Simulation summary

HfZrN<sub>2</sub> (space group P-3m1), +1.5% uniaxial strain along [11-20]; r2SCAN; avg. transverse strain ε<sub>T</sub>: -0.299 %
TiReSi (space group P-62m), +3% uniaxial strain along [0001]; PBE; avg. transverse strain ε<sub>T</sub>: -0.717 %
wurtzite magnesia (space group P6<sub>3</sub>mc), -0.8% uniaxial strain along [11-20]; PBEsol; avg. transverse strain ε<sub>T</sub>: 0.365 %
copper indium oxide (space group R3m), -1.5% uniaxial strain along [11-20]; PBE; avg. transverse strain ε<sub>T</sub>: 0.656 %
WMoSeSTe2 (space group P3m1), -0.8% uniaxial strain along [11-20]; rev-vdW-DF2; avg. transverse strain ε<sub>T</sub>: 0.150 %
YSc<sub>2</sub>N<sub>3</sub> (space group P-3m1), -2% uniaxial strain along [0001]; PBE; avg. transverse strain ε<sub>T</sub>: 0.398 %
rhombohedral LN (space group R3c), -0.8% uniaxial strain along [0001]; PBEsol; avg. transverse strain ε<sub>T</sub>: 0.219 %
TiMoSeS (space group P3m1), +0.75% uniaxial strain along [11-20]; PBEsol; avg. transverse strain ε<sub>T</sub>: -0.209 %
CdZnS<sub>2</sub> (space group P3m1), +0.75% uniaxial strain along [1-100]; PBE; avg. transverse strain ε<sub>T</sub>: -0.233 %
HfTaN<sub>2</sub> (space group P-6m2), +1% uniaxial strain along [0001]; PBEsol; avg. transverse strain ε<sub>T</sub>: -0.219 %
In3Ga4As3Sb4 (space group R3m), +3% uniaxial strain along [0001]; PBE; avg. transverse strain ε<sub>T</sub>: -0.563 %
hexagonal boron nitride, -1.5% uniaxial strain along [1-100]; rev-vdW-DF2; avg. transverse strain ε<sub>T</sub>: 0.131 %
MgZnO<sub>2</sub> (space group P3m1), +1% uniaxial strain along [0001]; PBEsol; avg. transverse strain ε<sub>T</sub>: -0.313 %
Cd4HgS5 (space group P3m1), +1.6% uniaxial strain along [0001]; PBEsol; avg. transverse strain ε<sub>T</sub>: -0.514 %
corundum-type Ti2O3 (space group R-3c), -1% uniaxial strain along [11-20]; PBE; avg. transverse strain ε<sub>T</sub>: 0.338 %
TaSnPtS<sub>6</sub> (space group P3m1), -3% uniaxial strain along [1-100]; rev-vdW-DF2; avg. transverse strain ε<sub>T</sub>: 0.960 %
AlZr<sub>2</sub>NbO<sub>8</sub> (space group I-4), -3% uniaxial strain along [001]; r2SCAN; avg. transverse strain ε<sub>T</sub>: 0.608 %
GeSiN<sub>2</sub>O (space group P2<sub>1</sub>), -1% uniaxial strain along [010]; PBEsol; avg. transverse strain ε<sub>T</sub>: 0.182 %
HfNbSi<sub>2</sub>C<sub>4</sub> (space group P3m1), -0.75% uniaxial strain along [0001]; PBEsol; avg. transverse strain ε<sub>T</sub>: 0.240 %
Hg2SSe (space group P3m1), +1% uniaxial strain along [0001]; PBE; avg. transverse strain ε<sub>T</sub>: -0.295 %
AlCu (space group P-6m2), +1% uniaxial strain along [1-100]; PBEsol; avg. transverse strain ε<sub>T</sub>: -0.352 %
ZrSiC2 (space group R3m), +0.75% uniaxial strain along [0001]; r2SCAN; avg. transverse strain ε<sub>T</sub>: -0.188 %
Si<sub>4</sub>C<sub>3</sub>Ge (space group P6<sub>3</sub>mc), -3% uniaxial strain along [0001]; PBEsol; avg. transverse strain ε<sub>T</sub>: 0.414 %
TaWC<sub>2</sub> (space group R-3m), +2.4% uniaxial strain along [1-100]; PBE; avg. transverse strain ε<sub>T</sub>: -0.656 %
4H-elemental silver (space group P6<sub>3</sub>/mmc), -0.75% uniaxial strain along [1-100]; PBEsol; avg. transverse strain ε<sub>T</sub>: 0.234 %
rutile TiO2 (space group P42/mnm), +3% uniaxial strain along [110]; PBEsol; avg. transverse strain ε<sub>T</sub>: -0.319 %
Ta<sub>5</sub>Ge<sub>3</sub> (space group I4/mcm), -1% uniaxial strain along [110]; PBE; avg. transverse strain ε<sub>T</sub>: 0.291 %
GeScBiTe<sub>4</sub> (space group I-4m2), +1% uniaxial strain along [001]; r2SCAN; avg. transverse strain ε<sub>T</sub>: -0.075 %
V<sub>3</sub>S<sub>4</sub>Se<sub>2</sub> (space group P-3m1), +0.5% uniaxial strain along [11-20]; PBE+D3(BJ); avg. transverse strain ε<sub>T</sub>: -0.091 %
magnesium sulphide (space group P6<sub>3</sub>mc), -1% uniaxial strain along [1-100]; PBE; avg. transverse strain ε<sub>T</sub>: 0.340 %
tungsten mononitride (space group P6<sub>3</sub>mc), +1% uniaxial strain along [0001]; PBEsol; avg. transverse strain ε<sub>T</sub>: -0.333 %
TiSiC<sub>2</sub> (space group R3m), +1% uniaxial strain along [0001]; PBE; avg. transverse strain ε<sub>T</sub>: -0.206 %